First-principles data

We ran optPBE-vdW on tetragonal Si₃CGe₂ (space group I-4m2) (-3.6% axial strain along [110] at fixed cross-section) and found that its near-Fermi-level density of states (DOS, window half-width ≈ 0.2 eV) is 0.066 states/eV per atom, its energy relative to the unstrained structure is 12.01 meV per atom and its longitudinal stress in uniaxial tension (+) or compression (−) is -6.029 GPa.

We ran r2SCAN on rhombohedral GaLiPdBa (space group R3m) and found that its near-Fermi-level density of states (DOS, window half-width ≈ 0.2 eV) is 0.721 states/eV per atom and its Fermi velocity averaged over the Fermi surface is 3.568 10⁵ m/s.

When tetragonal RhPt₂ (space group I4/mmm) is calculated with PBEsol, the near-Fermi-level density of states (DOS, window half-width ≈ 0.2 eV) is 1.880 states/eV per atom, the Fermi velocity averaged over the Fermi surface is 3.707 10⁵ m/s, the orientationally averaged unscreened plasma frequency is 8.281 eV, the ħω_p,ab is 8.340 eV, the intraband plasma frequency ωp (E ∥ c) is 8.161 eV and the directionally averaged resistivity–mean free path product is 3.401 10⁻¹⁶ Ω m².

When cubic AgLuMg₂ (space group F-43m) is calculated with r2SCAN, the near-Fermi-level density of states (DOS, window half-width ≈ 0.2 eV) is 0.532 states/eV per atom, the Fermi velocity averaged over the Fermi surface is 5.306 10⁵ m/s, the orientationally averaged unscreened plasma frequency is 4.589 eV and the directionally averaged resistivity–mean free path product is 14.96 10⁻¹⁶ Ω m².

When trigonal AlCuNiZr (space group P-3m1) is calculated with PBEsol, the near-Fermi-level density of states (DOS, window half-width ≈ 0.2 eV) is 0.527 states/eV per atom, the VRH shear modulus G is 72.24 GPa, the aggregate Young's modulus Y (VRH) is 186.7 GPa, the elastic stiffness coefficient c11 is 259.4 GPa, the elastic stiffness coefficient c12 is 102.2 GPa and the elastic stiffness coefficient c13 is 94.04 GPa.

When tetragonal In₂ZnLaCd (space group I4mm) is calculated with AM05, the near-Fermi-level density of states (DOS, window half-width ≈ 0.2 eV) is 0.263 states/eV per atom.

When tetragonal PtSi (space group P4/nmm) is calculated with PBEsol, the near-Fermi-level density of states (DOS, window half-width ≈ 0.2 eV) is 0.131 states/eV per atom, the VRH shear modulus G is 84.82 GPa, the aggregate Young's modulus Y (VRH) is 223.3 GPa, the elastic stiffness coefficient c11 is 252.0 GPa, the elastic stiffness coefficient c12 is 177.1 GPa and the elastic stiffness coefficient c13 is 138.5 GPa.

We ran optB88-vdW on monoclinic AuAsTe₄ (space group C2/m) and found that its near-Fermi-level density of states (DOS, window half-width ≈ 0.2 eV) is 0.521 states/eV per atom.

We ran r2SCAN on hexagonal AlSb (space group P6₃/mmc) ((0001) biaxial strain, ε = +1%) and found that its near-Fermi-level density of states (DOS, window half-width ≈ 0.2 eV) is 0.319 states/eV per atom, its Fermi velocity averaged over the Fermi surface is 8.374 10⁵ m/s and its average in-plane stress (σxx + σyy)/2 (tensile > 0) is 0.564 GPa.

We ran HSEsol on trigonal Be₃HgS₂Te₂ (space group P3m1) and found that its near-Fermi-level density of states (DOS, window half-width ≈ 0.2 eV) is 0.180 states/eV per atom.

When tetragonal Mo₂WNb₂ (space group I4/mmm) is calculated with HSE03, the near-Fermi-level density of states (DOS, window half-width ≈ 0.2 eV) is 0.525 states/eV per atom.

We ran r2SCAN on rhombohedral ReTa₄ (space group R-3m) and found that its near-Fermi-level density of states (DOS, window half-width ≈ 0.2 eV) is 0.834 states/eV per atom.

When Co2NiSn3 (space group C2/m) (on the lattice of Co2NiAl3) is calculated with PBEsol, the near-Fermi-level density of states (DOS, window half-width ≈ 0.2 eV) is 0.531 states/eV per atom.

We ran HSE06 on orthorhombic Sc₄Sb₂AsTe (space group Cmmm) and found that its near-Fermi-level density of states (DOS, window half-width ≈ 0.2 eV) is 0.287 states/eV per atom, its VRH shear modulus G is 47.46 GPa, its aggregate Young's modulus Y (VRH) is 117.9 GPa, its VRH Poisson's ratio is 0.242, its polycrystalline P-wave velocity is 5.071 km/s and its polycrystalline shear wave velocity is 2.958 km/s.

We ran PBEsol+SOC on trigonal Co₄Mn₃Ge₂ (space group P-3m1) and found that its near-Fermi-level density of states (DOS, window half-width ≈ 0.2 eV) is 0.526 states/eV per atom, its largest local spin magnetic moment μ_spin is 2.959 Bohr magnetons and its magnitude of the largest atomic orbital magnetic moment is 0.042 Bohr magnetons.

We ran HSE06 on orthorhombic Nb₂Ti (space group Cmmm) and found that its near-Fermi-level density of states (DOS, window half-width ≈ 0.2 eV) is 1.107 states/eV per atom.

When tetragonal W₃Ta₂Ti (space group P4/mmm) is calculated with LDA (VWN), the near-Fermi-level density of states (DOS, window half-width ≈ 0.2 eV) is 1.061 states/eV per atom.

When hexagonal PdSrP (space group P6₃/mmc) is calculated with MS-B86bl, the near-Fermi-level density of states (DOS, window half-width ≈ 0.2 eV) is 0.493 states/eV per atom.

We ran AM05 on orthorhombic VMoC (space group Cmmm) and found that its near-Fermi-level density of states (DOS, window half-width ≈ 0.2 eV) is 0.732 states/eV per atom.

When cubic AlAu₂Y (space group Fm-3m) is calculated with mBEEF, the near-Fermi-level density of states (DOS, window half-width ≈ 0.2 eV) is 0.401 states/eV per atom and the Fermi velocity averaged over the Fermi surface is 8.417 10⁵ m/s.

When orthorhombic MoTiNb₂ (space group Cmm2) (same cell size and shape as Nb₂WMo) is calculated with HISS, the near-Fermi-level density of states (DOS, window half-width ≈ 0.2 eV) is 0.956 states/eV per atom and the Fermi velocity averaged over the Fermi surface is 3.792 10⁵ m/s.

We ran PBEsol on monoclinic Cu₃Ag₂Ni (space group P2/m) and found that its near-Fermi-level density of states (DOS, window half-width ≈ 0.2 eV) is 0.427 states/eV per atom, its VRH shear modulus G is 46.80 GPa, its aggregate Young's modulus Y (VRH) is 127.5 GPa, its VRH Poisson's ratio is 0.362, its polycrystalline P-wave velocity is 4.673 km/s and its polycrystalline shear wave velocity is 2.171 km/s.

When orthorhombic Al₂RhRu₂Ti (space group Cmmm) is calculated with LDA (VWN), the near-Fermi-level density of states (DOS, window half-width ≈ 0.2 eV) is 0.411 states/eV per atom.

When orthorhombic LiAuNb (space group Cmme) (pressurized to 3 GPa) is calculated with r2SCAN, the near-Fermi-level density of states (DOS, window half-width ≈ 0.2 eV) is 0.461 states/eV per atom.

When tetragonal Al₂GaMn (space group I4/mmm) is calculated with LDA+SOC, the near-Fermi-level density of states (DOS, window half-width ≈ 0.2 eV) is 0.462 states/eV per atom, the largest local spin magnetic moment μ_spin is 1.840 Bohr magnetons and the magnitude of the largest atomic orbital magnetic moment is 0.007 Bohr magnetons.

We ran AM05 on trigonal Al₄Cu₂PtIr (space group P3m1) and found that its near-Fermi-level density of states (DOS, window half-width ≈ 0.2 eV) is 0.289 states/eV per atom.

We ran vdW-DF2 on tetragonal NiW (space group P4/mmm) and found that its near-Fermi-level density of states (DOS, window half-width ≈ 0.2 eV) is 0.903 states/eV per atom and its Fermi velocity averaged over the Fermi surface is 4.095 10⁵ m/s.

When rhombohedral Zr₂CdN (space group R-3m) is calculated with HISS, the near-Fermi-level density of states (DOS, window half-width ≈ 0.2 eV) is 0.321 states/eV per atom and the Fermi velocity averaged over the Fermi surface is 5.596 10⁵ m/s.

When β-W is calculated with HSE06 (remark: doubtful), the near-Fermi-level density of states (DOS, window half-width ≈ 0.2 eV) is 0.160 states/eV per atom.

When orthorhombic Al₄NAs₃ (space group Amm2) ((010) biaxial strain, ε = +1%) is calculated with r2SCAN (remark: doubtful: the average over energy may be far from the value at the Fermi level itself, and can even change the other way), the near-Fermi-level density of states (DOS, window half-width ≈ 0.2 eV) is 0.078 states/eV per atom.

When tetragonal Cu₃V (space group I4/mmm) (same cell size and shape as VNi₃) is calculated with r2SCAN, the near-Fermi-level density of states (DOS, window half-width ≈ 0.2 eV) is 0.701 states/eV per atom, the Fermi velocity averaged over the Fermi surface is 2.392 10⁵ m/s, the electron spin polarization in an energy window around EF is 49.06 %, the largest local spin magnetic moment μ_spin is 1.604 Bohr magnetons, the orientationally averaged unscreened plasma frequency is 3.821 eV and the ħω_p,ab is 4.332 eV.

When cubic NiPtSi (space group F-43m) is calculated with LAK, the near-Fermi-level density of states (DOS, window half-width ≈ 0.2 eV) is 0.522 states/eV per atom and the Fermi velocity averaged over the Fermi surface is 5.508 10⁵ m/s.